Compound, Case, Functional, Remark, Stable charge across the gap of 4H-SiC [e]
C on Si's site near the interface of SiO2 on the polar faces of 4H-SiC (model 3), "3.8 Å into the 4H-SiC from interface 2, the C face, (000-1), of 4H-SiC against SiO2, at a site bonded to 4 C", DFT-r2SCAN, one site in one model; shallow levels aren't counted, 0.00